{"formula": "TaSn₂", "sg": "P3₂12, #153", "xc": "r2SCAN+SOC", "density of states N(E) averaged over approximately EF ± 0.4 eV [states/eV per atom]": 0.394}